Computed values

Na₄TiS₄ in P4̄2₁c, tetragonal | r2SCAN | distance to the next valence band 0.00 eV
CsScSe₄ in P4/nbm, tetragonal | r2SCAN+rVV10 | distance to the next valence band 0.87 eV
Rb4GeO4 in P21/c | r2SCAN | distance to the next valence band 0.00 eV
BaAlSi₅O₂N₇ in P1, triclinic | r2SCAN | distance to the next valence band 0.58 eV
Ca₅CrN₅ in C2/m, monoclinic | r2SCAN | distance to the next valence band 0.91 eV
BaAl₄Te₇ in Pmn2₁, orthorhombic | r2SCAN+rVV10 | distance to the next valence band 0.00 eV
RbKSc₂S₄ in P6̄m2, hexagonal | r2SCAN | distance to the next valence band 0.00 eV
Li₂HgHfF₈ in I4̄, tetragonal | r2SCAN | distance to the next valence band 0.11 eV
SrTcO₄I in C2/m, monoclinic | r2SCAN+rVV10 | distance to the next valence band 0.00 eV
Cs₂SbF₅ in Cmcm, orthorhombic | r2SCAN | distance to the next valence band 0.00 eV
InAlCl₄ in Pnma, orthorhombic | r2SCAN+rVV10 | distance to the next valence band 0.00 eV
C₁₈H₁₆Br₂N₄ in P2₁/c, monoclinic | r2SCAN+rVV10 | distance to the next valence band 0.00 eV
AuNpO₅ in C2/m, monoclinic | r2SCAN | distance to the next valence band 0.28 eV
Ba2LaPaAs4 in P2/m | r2SCAN+rVV10 | distance to the next valence band 0.20 eV
KAuS₅ in Ibam, orthorhombic | r2SCAN | distance to the next valence band 0.00 eV
SrMgGe₂O₆ in C2/c, monoclinic | r2SCAN | distance to the next valence band 0.01 eV
Ho(OH)S in P2₁/m, monoclinic | r2SCAN | distance to the next valence band 0.09 eV
Sr2GaSbSe5 in Cmc21 | r2SCAN+rVV10 | distance to the next valence band 0.28 eV
BaSrSi in Pnma | r2SCAN | distance to the next valence band 0.22 eV
Ag2SnTe2 in C2/c | r2SCAN+rVV10 | distance to the next valence band 0.24 eV
Cs2K3NaBr6 in C2/m | r2SCAN+rVV10 | distance to the next valence band 0.01 eV
SbO(AsO₄) in P2₁2₁2₁, orthorhombic | r2SCAN | distance to the next valence band 0.00 eV
Rb2(H3PO4)(SeO4) in Pc | r2SCAN | distance to the next valence band 0.00 eV
C₄H₈N₆ in P2₁/c, monoclinic | r2SCAN+rVV10 | distance to the next valence band 0.00 eV